Formula  Space group  Case  Theory  Remark  Result
barium calcium zinc silicide BaCaZn<sub>2</sub>Si<sub>2</sub>  P-3m1  -  DFT-PBEsol  -  average DOS within approximately ±0.2 eV of the Fermi level 0.231 states/eV per atom; isotropic shear modulus μ (Hill approximation) 38.31 GPa; Hill-averaged Young's modulus 92.77 GPa; elastic constant C<sub>11</sub> 130.9 GPa; elastic constant C<sub>12</sub> 22.64 GPa; elastic constant C<sub>13</sub> 36.42 GPa
Zr<sub>2</sub>InAl intermetallic  Cmmm  -  DFT-HSE06  -  average DOS within approximately ±0.2 eV of the Fermi level 0.501 states/eV per atom; Fermi-surface average of v<sub>F</sub> 5.356 10⁵ m/s
Ti<sub>2</sub>CN  P6<sub>3</sub>/mmc  -  AM05  -  average DOS within approximately ±0.2 eV of the Fermi level 0.395 states/eV per atom
CaMgAl intermetallic  P4/nmm  at 2 GPa  DFT-PBEsol  doubtful  average DOS within approximately ±0.2 eV of the Fermi level 0.403 states/eV per atom
Ru<sub>5</sub>Cu intermetallic  P-6m2  -  rev-vdW-DF2  -  average DOS within approximately ±0.2 eV of the Fermi level 0.868 states/eV per atom
ZrMoN  Pmn21  on the lattice of TiMoN  DFT (LDA)  -  average DOS within approximately ±0.2 eV of the Fermi level 0.489 states/eV per atom
Nb<sub>2</sub>Mn<sub>3</sub>Sn intermetallic  R-3m  on the lattice of Nb2Mn3Ge  mBEEF  -  average DOS within approximately ±0.2 eV of the Fermi level 0.906 states/eV per atom; DOS spin polarization near E<sub>F</sub> -19.55 %; maximum atom-resolved spin moment 2.070 μB
TiW3  P2/m  -  PBEsol+SOC  -  average DOS within approximately ±0.2 eV of the Fermi level 0.905 states/eV per atom; Fermi-surface average of v<sub>F</sub> 3.765 10⁵ m/s
silver silicide AgSi  Immm  -  DFT-PBEsol  -  average DOS within approximately ±0.2 eV of the Fermi level 0.306 states/eV per atom; Fermi-surface average of v<sub>F</sub> 7.081 10⁵ m/s
Ti<sub>3</sub>Nb<sub>3</sub>Ir<sub>2</sub> intermetallic  Pmm2  -  DFT (LDA)  -  average DOS within approximately ±0.2 eV of the Fermi level 0.886 states/eV per atom
V<sub>4</sub>GeSn<sub>3</sub>  Amm2  -  DFT-r2SCAN  -  average DOS within approximately ±0.2 eV of the Fermi level 1.090 states/eV per atom
Pt<sub>2</sub>Cu intermetallic  P6<sub>3</sub>/mmc  -  r2SCAN-L  -  average DOS within approximately ±0.2 eV of the Fermi level 0.944 states/eV per atom